Calculated properties

LaCu$_2$B$_2$C in No. 139
functional: DFT (r2SCAN)
energy of formation: -0.27 eV/atom

LaCuIn in No. 189
functional: DFT (r2SCAN)
energy of formation: -0.46 eV/atom

TbIr2B2 in Fddd, No. 70
functional: DFT (r2SCAN)
energy of formation: -0.85 eV/atom

Sr(OH)Br in C2/m
functional: DFT (r2SCAN)
energy of formation: -2.20 eV/atom

inverse spinel Mg$_2$SnO$_4$ in No. 74
functional: r2SCAN+rVV10
energy of formation: -2.56 eV/atom

CaBiO$_2$Br in No. 63
functional: DFT (r2SCAN)
energy of formation: -2.12 eV/atom

ThCu$_2$P$_2$ in No. 164
functional: DFT (LDA)
energy of formation: -0.80 eV/atom

K$_2$VO$_2$(PO$_4$) in No. 11
functional: DFT (r2SCAN)
energy of formation: -2.50 eV/atom

LaRuSi in P4/nmm
functional: DFT (r2SCAN)
energy of formation: -0.84 eV/atom

CsN$_2$ in No. 71
functional: r2SCAN+rVV10
energy of formation: -0.30 eV/atom

Hf$_2$Bi in No. 12, spin-paired calculation
functional: r2SCAN+rVV10
energy of formation: -0.20 eV/atom

rock-salt CsH in Fm-3m
functional: r2SCAN+rVV10
energy of formation: -0.29 eV/atom
experiment: formation enthalpy -0.281 eV/atom (rock-salt, 298 K)